Calculated properties

formula  symmetry  system  method  remark  ionization energy [eV]
huntite-type YAB  -  (10$\bar{1}$1) face, terminated by O over O and Al, from the bulk band edges  hybrid DFT (HSE06)  -  8.91
potassium hexafluorotitanate (K$_2$TiF$_6$)  P$\bar{3}$m1  (0001) face, terminated by K over 3 F, from the bulk band edges  DFT (r2SCAN)  -  8.48
barium magnesium fluoride (BaMgF$_4$)  Cmcm  (100) face, terminated by BaMgF$_4$ over BaMgF$_4$, from the bulk band edges  DFT (r2SCAN)  -  7.29
Ca3Ge2As4  P21/c  (10-1) surface, ending in Ge over Ge and CaAs2, from the bulk band edges  DFT (r2SCAN)  -  4.23
RbVF$_4$·2H$_2$O  C2/c  (11$\bar{1}$) face, terminated by Rb over H, from the bulk band edges  hybrid DFT (HSE06)  -  5.49
Sr$_2$Zn$_2$As$_3$  C2/m  (111) face, terminated by Sr over Zn, from the bulk band edges  DFT (r2SCAN)  -  2.87
Ba$_3$Er$_2$Cu$_2$PtO$_{10}$  C2/m  (001) face, terminated by a half layer of O over BaO, from the bulk band edges  hybrid DFT (HSE06)  4f levels left out  6.08
CaMn$_2$Bi$_2$  P2$_1$/m  (001) face, terminated by Bi over Mn, from the bulk band edges  hybrid DFT (HSE06)  -  4.53
ZnBe$_3$Se$_4$  P$\bar{4}$3m  (110) face, terminated by Se over 2 Be, from the bulk band edges  hybrid DFT (HSE06)  -  6.46
high-temperature Ru$_2$Ge$_3$  -  (100) face, terminated by Ge over Ge and 2 Ru, from the bulk band edges  hybrid DFT (HSE06)  -  4.60
BaCaO2  Pnma  (001) surface, ending in O over Ca, from the bulk band edges  hybrid DFT (HSE06)  -  5.85
Ca$_4$GeN$_4$  P2$_1$/c  (10$\bar{1}$) face, terminated by Ge over N, from the bulk band edges  DFT (r2SCAN)  -  4.10